Simulation summary

Formula  Case  Functional  Remark  O 1s binding energy shift without final-state effects, relative to the O average in the defect-free film [eV]  ΔE_B(O 1s, initial state) with respect to the same site in the defect-free cell [eV]
amorphous phase of In-Ga-Zn-O with 4:2:3 cation stoichiometry  O atom (bonded to 1 In, 1 Ga and 1 Zn; 3.34 Å from the defect) (the higher in shift of 2 such) at an O vacancy holding one H (charge -1; as H on metal; the missing O was bonded to 2 In and 2 Zn; nearest metals In at 2.1 Å, Zn at 2.2 Å, Zn at 2.3 Å, In at 2.4 Å and In at 2.8 Å)  r²SCAN  not checked against measurements; a learned potential made the glass; it may ionize in a larger cell; metals trap two of the electrons, and in HSE06 such forms are almost never as stable as charge +1; without the cell's charged background, about 0.2 eV higher per unit of positive charge; with the core hole its sign may differ  0.16  0.13